Formula & Space group & Case & Theory & Mean distance to the nearest neighbour [Å] & Distance between the film's outermost nuclei [Å] & Shortest distance between two atoms [Å] \\
\hline
(100)-oriented InAl$_{2}$As$_{3}$ surface & Pmn2$_{1}$, No. 31 & t$_{film}$ = 6.2 Å & HSE06 & 2.473 & 4.816 & 2.422 \\
Ta10Nb3 & P-1 & (010) surface, 5.4 Å film & r2SCAN & 2.650 & 4.454 & 2.563 \\
(010)-oriented Ag$_{2}$In surface & Pnma, No. 62 & t$_{film}$ = 8.4 Å & r2SCAN & 2.907 & 6.873 & 2.896 \\
(110)-oriented Heusler NbCo$_{2}$Al surface & Fm-3m, No. 225 & t$_{film}$ = 4.2 Å & PBEsol & 2.381 & 2.230 & 2.336 \\